DFT results

Calculations on trigonal Mo₂IrO₆ [No. 164] with PBEsol+DMFT (remark: not the ground state) yield a largest persistent d-electron local moment in the paramagnet of 1.852 μB and a maximum equal-time d-shell moment of 2.183 μB. Calculations on trigonal WMo₃S₄Se₂Te₂ [No. 156] with PBEsol+DMFT yield a largest persistent d-electron local moment in the paramagnet of 0.057 μB, a maximum equal-time d-shell moment of 1.759 μB and a mass enhancement m*/m of 1.086.